* MnP-type MoAs [Pnma], -2% biaxial strain in the (001) plane: DFT (PBEsol) calculated band gap 0.0 eV
* tetragonal ordered Cs$_{1.5}$Rb$_{0.5}$Se [P$\bar{4}$m2, tetragonal], on the lattice of Cs3RbS2: HSE06 hybrid DFT calculated minimum direct band gap 2.815 eV
* Hg5Al2 [C2/c]: DFT (PBEsol) volume 22 Å^3/atom
* CaMgPd2Si2 [P-3m1]: mBEEF density of electronic states g(E) within roughly 0.2 eV on either side of the Fermi level 0.384 states/eV per atom